Computed values

Crystal  Space group  System  Functional  Volume [Å³ per atom]
HfTa2NbN4  P3m1  P3m1 order with 10% unlike pairs  PBE  10.9